Computed values

An atomically thin sheet of In2Ga2S3Te3 was studied in LDA (remark: doubtful), where its ionization potential (IP) equals 5.2 eV.
Within PET-OMat-S (machine-learned potential), the (001) surface of cobalt aluminide (CoAl) (No. 198) (d_slab = 6.8 Å) is found to have an E_surf of 2.0 J m⁻².